RbTaF$_6$ (Fm$\bar{3}$m) ([111] axis strained uniaxially by +1%) was studied in DFT (r2SCAN), where its volume equals 26.3 Å³ per atom.